Calculated properties

When monoclinic Pu4PI5 (C2/m) is calculated with r2SCAN+U, the atomic volume is 37 Å³ per atom. We ran r2SCAN on tetragonal BaCu2Sb2 (I4/mmm) and found that its atomic volume is 24 Å³ per atom.